Calculated properties

## CdMgZn₂Se₂Te₂ (Cmm2, orthorhombic)
PET-OMAD-S+D3(BJ) (machine-learned potential) results
formation enthalpy: -0.5 eV/atom

## Ba₂CaZr₃O₉ (Amm2, orthorhombic)
PBE results
formation enthalpy: -3.3 eV/atom

## SnGeSeTe (P4mm)
TPSS results
remark: doubtful: it includes the strain energy of another functional's geometry
formation enthalpy: -0.3 eV/atom

## YSc₅N₆ (Cmmm, orthorhombic)
PET-MAD-S 1.6 (machine-learned potential) results
formation enthalpy: -2.1 eV/atom

## In₃Ga₂P₂As₃ (Imm2, orthorhombic)
PBE+D3(BJ) results
formation enthalpy: -0.2 eV/atom

## HfNbZrTiO₈ (Pm, monoclinic)
MACE-MPA-0 (machine-learned potential) results
formation enthalpy: -3.2 eV/atom

## SnSi2Ge3 (P3m1)
PET-OMat-S (machine-learned potential) results
formation enthalpy: 0.1 eV/atom

## As₄S₂OSe₃, 2D slab
MACE-MPA-0 (machine-learned potential) results
formation enthalpy: -0.2 eV/atom

## TaWMo₂Si₈ (Pmmm, orthorhombic)
r2SCAN results
formation enthalpy: -0.4 eV/atom

## TiAg₃ (Pm-3m, cubic)
LDA results
remark: doubtful: it includes the strain energy of another functional's geometry
formation enthalpy: 0.2 eV/atom

## monoclinic NaOH (P2₁/m, monoclinic)
PBE+D3(BJ) results
remark: doubtful: it includes the strain energy of another functional's geometry
formation enthalpy: -1.4 eV/atom
measured: NaOH (rhombic, Cmcm): formation enthalpy -425 kJ/mol, or -1.47 eV/atom (298 K)

## Na3As-type Na₃P
PET-MAD-S 1.6 (machine-learned potential) results
formation enthalpy: -0.5 eV/atom
measured: formation enthalpy -32 kcal/mol (Na3As type)

## CuZnSe2 (R3m)
MACE-MPA-0 (machine-learned potential) results
formation enthalpy: -0.4 eV/atom

## GaAlN₂ (Cm, monoclinic)
PBE results
formation enthalpy: -0.9 eV/atom

## TaMoGe₂Si₂ (I4₁md, tetragonal)
AM05 results
formation enthalpy: -0.4 eV/atom

## Ga₃Al₃Sb₂P₄ (Cm, monoclinic)
PET-OMAD-S (machine-learned potential) results
formation enthalpy: -0.3 eV/atom